{"compound": "BaSeS", "space_group": "Cmcm", "system": "nanosheet, 1 layer thick", "method": "r2SCAN+D3(BJ)", "energy of cleavage [J/m²]": 0.38}
{"compound": "TiHfTaSe₆", "space_group": "Cm", "system": "nanosheet, 2 monolayers", "method": "rVV10", "energy of cleavage [J/m²]": 0.46}
{"compound": "MgSnSi₂O₆", "space_group": "R3", "system": "nanosheet, 2 monolayers", "method": "HSE06+D3", "energy of cleavage [J/m²]": 0.30}
{"compound": "W₂ReS₃Se₃", "space_group": "Cm", "system": "nanosheet, 2 monolayers", "method": "rVV10", "energy of cleavage [J/m²]": 0.53}
{"compound": "InSbS2Se", "space_group": "P21/m", "system": "sheet, 1 layer", "method": "HSE06+D3", "energy of cleavage [J/m²]": 0.34}
{"compound": "SrI₂", "space_group": "R-3m", "system": "nanosheet, 1 layer thick", "method": "MACE-MPA-0+D3(BJ) (machine-learned potential)", "energy of cleavage [J/m²]": 0.18}
{"compound": "ordered HfSe₀.₅Te₁.₅", "space_group": "Pm", "system": "nanosheet, 3 monolayers", "method": "r2SCAN+D3(BJ)", "energy of cleavage [J/m²]": 0.36}
{"compound": "ordered InSbS₁.₅Te₁.₅", "space_group": "Pm", "system": "nanosheet, 1 layer thick", "method": "r2SCAN+D3(BJ)", "energy of cleavage [J/m²]": 0.33}
{"compound": "CdCl₂", "space_group": "R-3m", "system": "nanosheet, 2 monolayers", "method": "rev-vdW-DF2", "energy of cleavage [J/m²]": 0.20}
{"compound": "ordered Zr₀.₅Ti₀.₅SeTe", "space_group": "P2/m", "system": "nanosheet, 3 monolayers", "method": "r2SCAN+D3(BJ)", "energy of cleavage [J/m²]": 0.40}
{"compound": "SnPtS₃Se", "space_group": "Cm", "system": "nanosheet, 3 monolayers", "method": "rVV10", "energy of cleavage [J/m²]": 0.44}
{"compound": "ThNI", "space_group": "P4/nmm", "system": "nanosheet, 1 layer thick", "method": "r2SCAN+D3(BJ)", "energy of cleavage [J/m²]": 0.28}